DFT results

1. ScAlBr6 (scandium aluminum bromide) (Fm-3m), lattice parameters set to ScGaBr6 values: DFT-LDA (remark: doubtful) hole effective mass mh* harmonically averaged over directions 1.052 m₀
2. CuTiF6 (copper titanium fluoride) (I4/m): SevenNet-l3i5 (machine-learned potential) formation energy -2.72 eV per atom
3. ordered LiSn0.5Ge0.5Se2 (I-42m): GW (G₀W₀@HSE06) calculated bandgap energy 2.17 eV
4. Cs2Ag2ZrSe4 (cesium silver zirconium selenide) (P1): PET-MAD-S 1.6+D3(BJ) (machine-learned potential) polycrystalline shear wave velocity 1.352 km/s, θD from the mean sound velocity 142.4 K
5. Sr-Pd-Cu-Zn compound Sr4PdCuZn2 (P-6m2): r²SCAN+D3(BJ) average volume per atom 32.4 Å³/atom
6. V-Fe-Ir compound V2FeIr9 (P4/mmm): DFT (r2SCAN) (remark: not the ground state) electronic DOS in a window of about ±0.4 eV centered on the Fermi energy 0.642 states/eV per atom, spin polarisation near the Fermi level 12.28 %, G_VRH 209.4 GPa, E_Hill 518.7 GPa, C11 538.7 GPa, C12 228.6 GPa
7. Nb-Mn-Ir compound Nb2MnIr3 (Cmmm), ferromagnetic alignment: DFT (PBEsol) a-axis lattice constant 3.872 Å, b-axis lattice constant 11.81 Å, c 3.815 Å, D_calc 15.56 g/cm³, average nearest-neighbor distance 2.668 Å
8. Cs2K2HfS4 (C222): hybrid DFT (HSE06) average volume per atom 46.2 Å³/atom
9. Ba2SrUO6 (barium strontium uranium oxide) (Fm-3m): LAK (remark: doubtful) hole effective mass mh* harmonically averaged over directions 1.501 m₀
10. zircon-type VLaO4, -2% strain applied along the [100] axis: TPSS (remark: doubtful) hole effective mass mh* harmonically averaged over directions 1.486 m₀
11. CrB-type ScSi, +3% (100) biaxial strain: DFT (PBEsol) electronic DOS in a window of about ±0.2 eV centered on the Fermi energy 0.596 states/eV per atom, Fermi-surface average of vF 3.929 10⁵ m/s, E_strain 20.79 meV/atom, half-trace of the in-plane stress tensor (compression negative) 5.811 GPa
12. Cu2CrSe4 (copper chromium selenide) (I-42m): rev-vdW-DF2 average volume per atom 21.8 Å³/atom
13. Al2BNP2 (Cm), lattice parameters set to Ga2BNP2 values: DFT (r2SCAN) average nearest-neighbor distance 1.862 Å, average distance from the Al site to its first coordination shell 1.969 Å
14. Y2BiO2 (yttrium bismuth oxide) (I4/mmm), +2.4% strain applied along the [100] axis: DFT-LDA (remark: doubtful) E_strain 2.668 meV/atom
15. Zr2Hf2C3O (R-3m): MACE-MPA-0 (machine-learned potential) average volume per atom 12.6 Å³/atom
16. Ag2CoI4 (silver cobalt iodide) (P-42m), ferromagnetic alignment: PBEsol+SOC largest atomic spin magnetic moment 2.259 Bohr magnetons, highest atom-resolved orbital moment mL in absolute value 0.233 Bohr magnetons